Computed values

Pb₂Pd₃Te₂ [Pmmn, no. 59] by r2SCAN+rVV10 -> hyperbolic bandwidth 0.00 eV, metric chroma (C*) 3, CIELAB L* 76, colour coordinate a* 1, b* color value (+ yellow, − blue) -3, lowest principal plasma energy 2.79 eV
Th₂KSe₄S₂ [Immm, no. 71] by r2SCAN+rVV10 -> hyperbolic bandwidth 1.87 eV, metric chroma (C*) 11, CIELAB L* 63, colour coordinate a* 3, b* color value (+ yellow, − blue) 11, lowest principal plasma energy 0.11 eV
Al₂Cu₄Pt [I4/mmm, no. 139] by DFT-r2SCAN -> hyperbolic bandwidth 0.00 eV, metric chroma (C*) 16, CIELAB L* 84, colour coordinate a* 5, b* color value (+ yellow, − blue) 15, lowest principal plasma energy 6.46 eV
AlPtMgLi [F4̄3m, no. 216] by DFT-r2SCAN -> hyperbolic bandwidth 0.00 eV, metric chroma (C*) 36, CIELAB L* 91, colour coordinate a* -6, b* color value (+ yellow, − blue) 36, lowest principal plasma energy 7.64 eV
TlPt₅As [P4/mmm, no. 123] by DFT-r2SCAN -> hyperbolic bandwidth 0.00 eV, metric chroma (C*) 5, CIELAB L* 84, colour coordinate a* -2, b* color value (+ yellow, − blue) 4, lowest principal plasma energy 2.78 eV
SrPtGe [Pnma] by DFT-r2SCAN -> hyperbolic bandwidth 0.00 eV, metric chroma (C*) 13, CIELAB L* 73, colour coordinate a* 1, b* color value (+ yellow, − blue) 13, lowest principal plasma energy 2.95 eV
half-Heusler BiPdZr by DFT-r2SCAN -> hyperbolic bandwidth 0.00 eV, metric chroma (C*) 5, CIELAB L* 72, colour coordinate a* 0.00, b* color value (+ yellow, − blue) -5, lowest principal plasma energy 3.82 eV
tetragonal zirconium trialuminide by DFT-r2SCAN -> hyperbolic bandwidth 0.00 eV, CIELAB L* 81, colour coordinate a* -1, lowest principal plasma energy 3.52 eV, reflectance contrast between polarisations at 250 nm 2 points
K2Na6Ni3Ga4 [P-3m1] by r2SCAN+rVV10 -> hyperbolic bandwidth 0.00 eV, metric chroma (C*) 13, CIELAB L* 85, colour coordinate a* 0.00, b* color value (+ yellow, − blue) 13, lowest principal plasma energy 1.34 eV
Ta₂BS₂ [P3̄m1, no. 164] by r2SCAN+rVV10 -> hyperbolic bandwidth 0.92 eV, metric chroma (C*) 9, CIELAB L* 58, colour coordinate a* -2, b* color value (+ yellow, − blue) -9, lowest principal plasma energy 0.99 eV
NbZrP [Pnma, no. 62] by DFT-r2SCAN -> hyperbolic bandwidth 0.00 eV, metric chroma (C*) 4, CIELAB L* 79, colour coordinate a* -1, b* color value (+ yellow, − blue) 4, lowest principal plasma energy 3.00 eV
Hg₃ZrSiTe [P4/nmm, no. 129] by DFT-r2SCAN -> hyperbolic bandwidth 0.25 eV, metric chroma (C*) 5, CIELAB L* 76, colour coordinate a* -3, b* color value (+ yellow, − blue) -4, lowest principal plasma energy 1.08 eV
Sn₃PtBa [Pm3̄m, no. 221] by DFT-r2SCAN -> hyperbolic bandwidth 0.00 eV, lowest principal plasma energy 4.55 eV, reflectance contrast between polarisations at 532 nm 0 points
Au₇Rb₃ [Cmmm, no. 65] by DFT-r2SCAN -> hyperbolic bandwidth 0.13 eV, metric chroma (C*) 10, CIELAB L* 67, colour coordinate a* 0.00, b* color value (+ yellow, − blue) -10, lowest principal plasma energy 2.51 eV
Li3Cu4CoO8 [C2/m] by DFT-r2SCAN -> hyperbolic bandwidth 0.00 eV, metric chroma (C*) 10, CIELAB L* 63, colour coordinate a* -2, b* color value (+ yellow, − blue) 9, lowest principal plasma energy 1.02 eV
LiMg2Bi [Fm-3m] by DFT-r2SCAN -> hyperbolic bandwidth 0.00 eV, metric chroma (C*) 14, CIELAB L* 86, colour coordinate a* -6, b* color value (+ yellow, − blue) 13, lowest principal plasma energy 5.26 eV